First-principles data

According to PBEsol+SOC, gamma-magnesium dihydride (space group Pbcn) has a harmonic mean of the directional hole effective masses of 1.080 m0.